1. uncovered (110) face of molybdenum, surface Mo atom (bonded to 10 Mo, and to 2 C and Co of the adsorbate; 0.2 Å above the adsorbate-free surface's top heavy atom; one of 3 alike) beside intact adsorbed CoCp2, coverage 0.89 per nm²: r2SCAN ΔSCF on r2SCAN+rVV10 geometries (remark: its lab check passed, but had no case like this; partly dissociated, with a bond stretched by over 18%) Mo 3d5/2 binding energy (referenced to the Fermi level, calibrated to one measured line) 227.79 eV, E_B(Mo 3d5/2) − E_B(substrate Mo 3d5/2) -0.10 eV, Mo 3d5/2 BE shift from the substrate line (initial-state part only) 0.02 eV, Mo 3d5/2 core-level shift from the substrate line (final-state part only) -0.12 eV
2. bare rutile TiO2(110), Mo atom (in ClMoO2; bonded to 2 O and Cl, and to O of the surface) of reacted MoO2Cl2 (split into ClMoO2 (on O and Ti) and Cl (on Ti)), coverage 0.87 per nm²: PBEsol ΔSCF on r2SCAN+rVV10 geometries (remark: its lab check passed, but had no case like this; its calibration, in a metal, may not carry over; other products may be lower; less sure, as electrons probably drifted into a level that the hole pulls down; functionals disagree widely; less sure for a transition metal in a compound) Mo 3d5/2 BE (vs. E_vac of the adsorbate-free surface, one-point calibration to experiment) 237.86 eV
3. uncovered (111) face of rhodium, Mo atom (in Cl3MoO; bonded to O and 3 Cl, and to 3 Rh of the surface) of the adsorbed product of the step MoOCl4 → MoOCl3* + Cl*, coverage 1.01 per nm²: RPBE ΔSCF on r2SCAN+rVV10 geometries (remark: its lab check passed, but had no case like this; its calibration, in a metal, may not carry over; the product may have lower forms; less sure for a transition metal in a compound) Mo 3d5/2 binding energy (referenced to the Fermi level, calibrated to one measured line) 229.17 eV
4. amorphous Al2O3 between Mo(110) electrodes with 6.2 more O per nm², Mo atom (bonded to 1 O at 2.07 Å and 8 Mo at 2.58 to 3.23 Å; 2.5 Å from the defect's centre; in the electrode's outer plane) at an O vacancy (1.2 Å outside the electrode's outer plane) in a stack: LAK ΔSCF on r2SCAN geometries (remark: atoms' shifts narrowly missed their lab check; one small model of the interface; the stack has a lower, rebuilt form) Mo 3d5/2 BE (vs. E_F, calibrated to one measured line) 228.05 eV, Mo 3d BE shift vs. the mean BE inside the defect-free electrode -0.06 eV
5. amorphous InGaZnO4 with 6.9 OH groups/nm², Mo atom (in F4HMoO; bonded to 4 F and O, and to 2 O of the surface) of the adsorbed product of the step O-MoF5* + H2O → O-MoF4(OH)* + HF (earlier: MoF6 binds at O-H and loses F as HF), coverage 0.86 per nm²: PBEsol ΔSCF on r2SCAN+rVV10 geometries (remark: its lab check passed, but had no case like this; one small patch, and a learned potential made the glass; the surface is metastable, as it has a lower form; its calibration, in a metal, may not carry over; the product may have lower forms; less sure, as electrons probably drifted into a level that the hole pulls down; functionals disagree widely; less sure for a transition metal in a compound) Mo 3d5/2 BE (vs. E_vac of the adsorbate-free surface, one-point calibration to experiment) 238.20 eV
6. Si(111) surface with each topmost Si atom capped by one OH, Mo atom (in Cl2MoO2; bonded to 2 O and 2 Cl, and to 2 O of the surface) of reacted MoO2Cl2 (split into Cl2MoO (on O) and O (on Si)), coverage 0.87 per nm²: r2SCAN ΔSCF on r2SCAN+rVV10 geometries (remark: its lab check passed, but had no case like this; an idealized termination; its calibration, in a metal, may not carry over; other products may be lower; less sure, as electrons probably drifted into a level that the hole pulls down; less sure for a transition metal in a compound) Mo 3d5/2 BE (vs. E_vac of the adsorbate-free surface, one-point calibration to experiment) 234.52 eV
7. hydroxylated hexagonal La2O3(0001), with 10.0 OH per nm², Mo atom (bonded to 2 O and 2 Cl, and to 2 O of the surface) of intact adsorbed MoO2Cl2, coverage 0.83 per nm²: r2SCAN ΔSCF on r2SCAN+rVV10 geometries (remark: its lab check passed, but had no case like this; one of several forms of this termination; the surface is metastable, as it has a lower form; partly dissociated, with a bond stretched by over 18%; its calibration, in a metal, may not carry over; a bond of the surface opens; a little less sure, as it converged slowly; less sure for a transition metal in a compound) Mo 3d5/2 BE (vs. E_vac of the adsorbate-free surface, one-point calibration to experiment) 235.96 eV
8. clean (10-10) surface of AlN, Mo atom (bonded to 6 C) of intact adsorbed Mo(CO)6, coverage 1.08 per nm²: r2SCAN ΔSCF on r2SCAN+rVV10 geometries (remark: its lab check passed, but had no case like this; its calibration, in a metal, may not carry over; a bond of the surface opens; less sure for a transition metal in a compound) Mo 3d5/2 BE (vs. E_vac of the adsorbate-free surface, one-point calibration to experiment) 232.30 eV